Simulation summary

## ordered Ba0.5Sr1.5Sn [Pmc2_1, No. 26]
r2SCAN results
mean longitudinal polar phonon: 14 meV

## Rb3NaBe2F8 [P-3m1, No. 164], p-type carriers
r2SCAN with spin–orbit coupling results
remark: The holes are so heavy that they may hop rather than move in bands, which the calculation assumes
Seebeck coefficient at 900 K (doping 1e+18 per cm³): 883 μV/K
Seebeck coefficient at 900 K (doping 1e+19 per cm³): 685 μV/K
Seebeck coefficient at 900 K (doping 1e+20 per cm³): 486 μV/K
Seebeck coefficient at 900 K (doping 1e+21 per cm³): 288 μV/K